We ran rev-vdW-DF2 on the band of the Si-Si stretch of SiH bonded to two Cl and Si (mixed with the motion of the slab's own bonds; symmetric Si-Cl stretch of Cl bonded to Si; one mode per cell) at the reacting site after the step SiHCl3(g) → SiHCl2* + Cl* (at two neighbouring top atoms (bare Si and bare Si)) on otherwise H-passivated (111) surface of Si (1.2 nm² surface cell) (remark: not checked against measurements; the product may have lower forms; less sure, as it couples to atoms that were held) and found that its out-of-plane IR intensity per cell is 1.8 km/mol.
We ran rev-vdW-DF2 on the band of the Si-O stretch of OH bonded to Si (mixed with the Si-O stretch of O bonded to Ru and Si; the highest in wavenumber of 3 such; one mode per cell) at the reacting site after the step O-H* + O-Ru(C5H5)* → (O)2Ru* + CpH (earlier: RuCp2 binds at O-H and loses Cp as CpH) on amorphous SiO$_2$ surface with 4.1 OH groups per nm² (1.5 nm² surface cell) (remark: not checked against measurements; one small patch, and a learned potential made the glass; the product may have lower forms) and found that its out-of-plane IR intensity per cell is 0.0 km/mol.
We ran DFT (PBEsol) on the band of the symmetric Si-C stretch of CH3 bonded to Si (one mode per cell) at the reacting site after the step O-H* + SiMe3(NMe2) → O-SiMe3* + HNMe2 on amorphous HfO$_2$ surface with 6.7 OH groups per nm² (1.2 nm² surface cell) (remark: not checked against measurements; one small patch, and a learned potential made the glass; the product may have lower forms; rough, from few k-points) and found that its in-plane infrared intensity I$_x$ + I$_y$ per cell is 2.9 km/mol.
We ran rev-vdW-DF2 on the band of the Mo-O stretch of O bonded to Mo (one mode per cell) at the reacting site after the step MoO2Cl2 → MoO2Cl* + Cl* on Ru(0001), with a quarter layer of O in hcp hollows (2×2) (1.0 nm² cell) (remark: not checked against measurements; the product may have lower forms) and found that its out-of-plane IR intensity per cell is 99 km/mol.
We ran DFT (PBEsol) on the band of the wag of BH2 bonded to two Ge (one mode per cell) at the reacting site after the step B2H6(g) → BH3* + BH3(g) (at the two atoms of one dimer (bare Ge and bare Ge)) on otherwise H-covered Ge(001)-2×1 (2.6 nm² cell) (remark: not checked against measurements; the product may have lower forms) and found that its out-of-plane IR intensity per cell is 0.6 km/mol.
When the band of the Al-O stretch of O bonded to Al, C and Ga (mixed with the skeletal bend at O bonded to Al, C and Ga; one mode per cell) at the reacting site after the step O-AlMe(OiPr)* + H2O → O-Al(OH)(OiPr)* + CH4 (earlier: AlMe2(OiPr) monomer binds at O-H and loses Me as CH4) on amorphous InGaZnO$_4$ surface with 6.9 OH groups per nm² (1.2 nm² surface cell) is calculated with DFT (PBEsol) (remark: not checked against measurements; one small patch, and a learned potential made the glass; the product may have lower forms), the out-of-plane IR intensity per cell is 3.5 km/mol.
We ran rev-vdW-DF2 on the band of the twist of SiH2 bonded to I and N (mixed with the bend of NH bonded to two Si; one mode per cell) at the reacting site after the step N-H* + SiH2I2 → N-SiH2I* + HI on β-Si3N4(0001) with 6.0 NH2 and 6.0 NH per nm² (1.5 nm² cell) (remark: not checked against measurements; the product may have lower forms) and found that its out-of-plane IR intensity per cell is 37 km/mol.